Computed values

At the r²SCAN level, Ta4PtSi (P4/mcc) shows a shear modulus of 103 GPa, an E of 269 GPa, a Poisson ratio of 0.31, a density ρ of 15.6 g/cc, a modulus of hydrostatic compression of 233 GPa and a universal elastic anisotropy (A_U) of 0.40. According to r²SCAN, InAl₂Ge₂ (P3̄m1) has a shear modulus of 22.1 GPa, an E of 58.5 GPa, a Poisson ratio of 0.32, a density ρ of 4.88 g/cc, a modulus of hydrostatic compression of 52.8 GPa and a universal elastic anisotropy (A_U) of 0.39. At the r²SCAN level, Pd5Ag5Au2 (C2/m) shows a shear modulus of 43.4 GPa, an E of 118 GPa, a Poisson ratio of 0.36, a density ρ of 12.5 g/cc, a modulus of hydrostatic compression of 143 GPa and a universal elastic anisotropy (A_U) of 1.1. According to r²SCAN, ZrPdIn2 (P4/mmm) has a shear modulus of 48.8 GPa, an E of 128 GPa, a Poisson ratio of 0.31, a density ρ of 9.03 g/cc, a modulus of hydrostatic compression of 115 GPa and a universal elastic anisotropy (A_U) of 1.0.